First-principles data

Calculations on tetragonal Ca2Pd3InGe4 (space group No. 115) with r²SCAN yield a DOS at the Fermi level of 0.43 per eV per atom. Calculations on BaLa2Zn6 (space group P6/mmm) with r²SCAN yield a DOS at the Fermi level of 0.87 per eV per atom. With r²SCAN, we obtain for Ni3Rh7 (space group P-1) a DOS at the Fermi level of 1.24 per eV per atom. With r²SCAN, we obtain for Ca2Ni3PdAs4 (space group P-4m2) a DOS at the Fermi level of 0.52 per eV per atom.